the reaction Ir(CH2CHCHCH2)* → Ir(CH2CHCHCH)* + H* on Ir(100) / optB88-vdW//rev-vdW-DF2 (remark: this method puts whole depositions too far uphill) / reaction energy (each species adsorbed separately): -0.02 eV
loss of one H atom from adsorbed CF3CHO to the Rh(100) surface, leaving CF3CO* and H* / optB88-vdW//rev-vdW-DF2 (remark: not checked against measurements) / reaction energy (each species adsorbed separately): -0.63 eV